First-principles data

| crystal | symmetry | case | method | remark | result |
|---|---|---|---|---|---|
| copper molybdate-III | P-1, #2 | Pd-on-Cu substitution, 1 in 4 | DFT (r2SCAN) | not the ground state; doubtful | net spin magnetic moment per cell 3 μB |
| ZrGeO4 (zirconium germanate) | I41/a, #88 | Rh-on-Zr substitution, 1 in 8 | DFT-LDA | - | net spin magnetic moment per cell 0.998 μB; max. atomic spin moment ms 0.566 μB |